Formula & Space group & System & Functional & Remark & Result \\
\hline
rock-salt SnTe & Fm-3m & dilute Mn solute & r2SCAN+rVV10 & it replaces Sn; with a chemical potential of -0.49 eV for the replaced atom & heat of solution from its element -0.73 eV \\
Sn$_{5}$O$_{2}$(PO$_{4}$)$_{2}$ & P$\bar{1}$ & (001) facet, O-terminated, with O and P beneath, from the bulk band edges & HSE06 & - & electron affinity 2.6 eV \\